Simulation summary

At the optPBE-vdW level, the (100) surface of Pd8AgZn2 in C2/m (19.6 Å film) shows a N(E) within ~0.2 eV of EF of 0.826 states/eV per atom.
According to r2SCAN meta-GGA, the (100) surface of Pd2Au5Ag2 in C2/m (8.5 Å film) has a N(E) within ~0.2 eV of EF of 0.250 states/eV per atom.
According to HSE06 hybrid DFT, a Mg4Ga2N(110) slab in No. 141 (7.5 Å thick layer) (remark: doubtful) has a N(E) within ~0.2 eV of EF of 0.355 states/eV per atom.
According to r2SCAN+D3(BJ), a Ti3RhZn2(110) slab in No. 99 (4.4 Å thick layer) has a N(E) within ~0.2 eV of EF of 1.106 states/eV per atom.
According to HSE06 hybrid DFT, a GeSiC(100) slab in No. 119 (8.3 Å thick layer) has a N(E) within ~0.2 eV of EF of 0.160 states/eV per atom.
At the r2SCAN meta-GGA level, a (100) film of Zn2InAl2 (≈10-Å-thick layer with the outermost In substituted by Mg, indices in the ordered crystal's lattice basis) (remark: doubtful) shows a N(E) within ~0.2 eV of EF of 0.440 states/eV per atom.
At the r2SCAN meta-GGA level, an ordered InP0.5Sb0.5(110) slab in No. 38 (9.1 Å thick layer) shows a N(E) within ~0.2 eV of EF of 0.256 states/eV per atom.
At the optPBE-vdW level, RuTlOCl4 in No. 12 shows a N(E) within ~0.2 eV of EF of 0.382 states/eV per atom.
According to r2SCAN meta-GGA, a (101) film of CaCoSb2 (≈8-Å-thick layer with the outermost Sb substituted by Bi, indices in the ordered crystal's lattice basis) has a N(E) within ~0.2 eV of EF of 0.483 states/eV per atom, a spin polarization around the Fermi energy of -1.96 % and a largest atomic spin magnetic moment of 1.348 μB.
According to DFT (PBEsol), a Pd2NiAu(11-20) slab in No. 166 (6.9 Å thick layer) has a N(E) within ~0.2 eV of EF of 1.395 states/eV per atom, a spin polarization around the Fermi energy of -66.49 % and a largest atomic spin magnetic moment of 0.908 μB.
At the BEEF-vdW level, a MgScHf(100) slab in No. 129 (6.3 Å thick layer) (remark: doubtful) shows a N(E) within ~0.2 eV of EF of 1.418 states/eV per atom.
According to r2SCAN+D3(BJ)-ATM+SOC, an In2Al(001) slab in No. 15 (6.7 Å thick layer) has a N(E) within ~0.2 eV of EF of 0.388 states/eV per atom.